DFT results

With TASK on r2SCAN geometries, we obtain for substitutionally Sb-doped MgZnO2 (Pmc21, 12.5% of Mg sites, 2.6×10²¹ cm⁻³) (ordered alloy, neutral dopant supercell, cell not relaxed after doping (undoped r2SCAN lattice), m site, no spin-orbit) (remark: not checked against measurements; the host is distorted throughout the cell; another form is close in energy, and other methods may prefer it) a calculated mean in-gap impurity-band position ⟨EIB⟩ − E_VBM (minority spin) of 0.80 eV, a calculated E_min − EV for the minority-spin impurity band in the band gap of 0.57 eV, a calculated highest energy of the dopant-induced gap band in the minority spin channel with respect to the VBM of 0.89 eV, an occupancy of the minority-spin in-gap impurity band of 100 %, a weight of the minority-spin in-gap impurity states on the Sb site of 24 % and a weight on the first coordination shell of Sb of the minority-spin impurity band (IB) within the bandgap of 58 %.
Calculations on α-Ga2O3 (R-3c) with Ce on 6.25% of the Ga sites (2.6×10²¹ cm⁻³) (periodic array of neutral dopants, at the undoped r2SCAN lattice, no spin-orbit coupling) with r²SCAN (remark: not checked against measurements; dopant states pin the Fermi level, so the carrier count is an estimate) yield a calculated mean in-gap impurity-band position ⟨EIB⟩ − E_VBM (minority spin) of 0.26 eV, a calculated E_min − EV for the minority-spin impurity band in the band gap of 0.06 eV, a calculated highest energy of the dopant-induced gap band in the minority spin channel with respect to the VBM of 0.37 eV, an occupancy of the minority-spin in-gap impurity band of 100 %, a weight of the minority-spin in-gap impurity states on the Ce site of 7 % and a weight on the first coordination shell of Ce of the minority-spin impurity band (IB) within the bandgap of 47 %.